| crystal | space group | case | theory | remark | result |
|---|---|---|---|---|---|
| reaction Rh(MeCp)(chd)* → Rh(chd)* + (MeCp)* on Rh(211) | - | chd: 1,3-cyclohexadiene | optB88-vdW//rev-vdW-DF2 | the same calculation in rev-vdW-DF2 missed its lab check; no saddle, as the path falls straight to the products | energy of the proposed path's top above the adsorbed reactant 0.12 eV; energy of the proposed path's top relative to the gas-phase reactant -2.95 eV |
| phosphorus-doped 2H-WS2 (P63/mmc) at a doping concentration of 2.3×10²¹ cm⁻³ (6.25% of S sites) | - | layered bulk crystal, periodic neutral dopants, pristine r2SCAN+rVV10 cell, no SOC | HSE06 on r2SCAN+rVV10 geometries | this method missed its lab check | optical effective mass (undoped host with as many holes in rigid bands) 0.779 m_e; unscreened plasma energy (undoped host with as many holes in rigid bands) 2.02 eV |
| HfO2 | Pca21 | interstitial O, charge -1, spin 1/2, about C1 symmetry, nucleus: O with 3 Hf at 2.05 to 2.14 Å, 2.48 Å from the atom with the most spin | r2SCAN on HSE06 geometries | this charge is never the stable one; the electron may be partly the host's own | quadrupole coupling eQVzz/h of ¹⁷O 1.81 MHz; net spin on the atom (in its Voronoi cell) 0.035 electrons |
| unsupported 8-cation-layer ZrO2 (-101) slab cleaved from the monoclinic P21/c phase | - | 4 H2O adsorbed on each surface per 35 Å² cell | r2SCAN on r2SCAN+rVV10 geometries | not checked against measurements | energy relative to the bulk monoclinic (P21/c) phase and free H2O at 0 K -158.2 meV per cation |
| gas-phase reaction CH3C(O)CHCCH2 → CH3CO + CH2CCH | - | - | a collision-limit estimate on r2SCAN-D4//PBE0-D3(BJ) with Lindemann falloff | not checked against measurements | log10 of an upper bound on the rate constant in s⁻¹ (300 °C, in 100 Pa of N2) -7.8 |
| gaseous TaCl(OMe)⁻ | - | triplet, anion of: chloro(methoxo)tantalum | ωB97X-D3(BJ) | a ground state's spin is unsure | Ta-Cl distance 2.381 Å; Ta-O distance 1.890 Å; Cl-Ta-O angle 179 degrees |
| the reaction IrO2* → IrO* + O* on Ir(211) | - | - | rev-vdW-DF2 | this method puts whole depositions too far uphill | reaction energy (each species adsorbed separately) -0.89 eV |
| gaseous In(CH2SiMe3)Cl2 | - | name: dichloro(trimethylsilylmethyl)indium | binary-encounter-Bethe (BEB) theory on Hartree-Fock orbitals with an ωB97M-V threshold | not checked against measurements | peak total electron-impact ionization cross section 23.5 Å²; electron energy at the peak of the ionization cross section 73 eV |
| 4H-silicon carbide | - | P atom occupying a Si lattice site paired with a H interstitial (P_Si–H_i), lowest-energy configuration for each charge state | DD-r2SCAN | not checked against measurements | relaxation volume (charge 0) 0.2 Å³; slope of the formation energy with tensile biaxial strain in the (001) plane (charge 0) 17 meV/%; slope of the formation energy with tensile strain under uniaxial stress along [100] (charge 0, minimum over orientations) -2 meV/%; slope of the formation energy with tensile strain under uniaxial stress along [100] (charge 0, maximum over orientations) 11 meV/% |
| molybdenum | Im-3m | unsupported (100) film with a thickness of 1.1 nm, made, 7-atomic-layer slab, ordered H adsorption on the top side at a coverage of 10.1 × 10¹⁴ atoms/cm² | RPBE on rescaled r2SCAN geometries | - | density of states at the Fermi level (per atom of the conductor) 0.911 states/(eV atom) |
| Al5Mo | R-3c | cell and coordinates from the r²SCAN meta-GGA | LAK + Boltzmann transport with a constant mean free path | the same calculation in r2SCAN missed its lab check | apparent carrier density from the size of the mean Hall coefficient at 295 K 1.62 ×10²² cm⁻³; Hall mobility at 295 K per nm of mean free path 1.79 cm²/(V s) |
| In-doped wurtzite Al0.67Sc0.33N with In on 2.08% of cation sites | - | cell and ions relaxed to zero stress, single Al31Sc16InN48 SQS cell | r2SCAN+rVV10 | - | volume per cation site 23.21 Å³; c/a ratio 1.534; mean internal parameter u 0.3944 |